Calculated properties

Within hybrid DFT (HSE06), interstitial H in a-InGaZnO4 at a reduced density of 5.24 g/cm³ (average of 4 sites where the hydroxyl oxygen has 1 Ga and 1 Zn neighbors) (remark: a learned potential made the glass; not checked against measurements) is found to have a lowest barrier for a single proton hop to another O in the +1 charge state of 0.43 eV.